Calculated properties

At the HSE06 level, the (100) surface plane of Ti₂NbZn (I4/mmm, no. 139) (slab thickness = 3.9 Å) shows a density of states within about 0.2 eV of the Fermi energy of 0.697 states/eV per atom.

At the HSE06 level, the (10-10) surface plane of Y₂Fe₃Al (P6₃/mmc, no. 194) (slab thickness = 4.5 Å) shows a density of states within about 0.2 eV of the Fermi energy of 0.322 states/eV per atom, a spin polarization ratio near the Fermi energy of 52.89 % and a maximum local spin moment of 2.989 μB.

At the r2SCAN level, the (001) surface of TaV2N (C2/m) (5.6 Å film) shows a density of states within about 0.2 eV of the Fermi energy of 0.674 states/eV per atom, a spin polarization ratio near the Fermi energy of -17.03 % and a maximum local spin moment of 2.280 μB.

According to GAM, the (001) surface plane of ScZrGe (P4/nmm, no. 129) (slab thickness = 7.5 Å) has a density of states within about 0.2 eV of the Fermi energy of 0.735 states/eV per atom.

According to PBEsol, the (110) surface plane of Ti₃Ir₂Pd (P4/mmm, no. 123) (slab thickness = 8.1 Å) has a density of states within about 0.2 eV of the Fermi energy of 1.035 states/eV per atom.

According to LDA, the (110) surface plane of TaCu₅ (P4/mmm, no. 123) (slab thickness = 7.7 Å) has a density of states within about 0.2 eV of the Fermi energy of 0.610 states/eV per atom.

According to r2SCAN, the (100) surface of PtSnTe (Pca21) (6.5 Å film) has a density of states within about 0.2 eV of the Fermi energy of 0.216 states/eV per atom.

According to AM05, LaFeSi₂ (R-3m, no. 166) has a density of states within about 0.2 eV of the Fermi energy of 0.780 states/eV per atom and an avg. Fermi velocity vF of 3.358 10⁵ m/s.

According to HSE06, a (110)-cut slab of Ta₈Zn (thickness: approx. 14 Å) has a density of states within about 0.2 eV of the Fermi energy of 0.732 states/eV per atom.

According to r2SCAN, a (010) film of WPt2 (about 8 Å thick, with Au for the outermost Pt) has a density of states within about 0.2 eV of the Fermi energy of 0.848 states/eV per atom.

According to PBEsol, the (010) surface of Sr2CaAu (Pnma) (15.5 Å film) has a density of states within about 0.2 eV of the Fermi energy of 0.916 states/eV per atom.

At the r2SCAN level, the (100) surface plane of NbW₈ (I4/mmm, no. 139) (slab thickness = 4.8 Å) shows a density of states within about 0.2 eV of the Fermi energy of 1.475 states/eV per atom.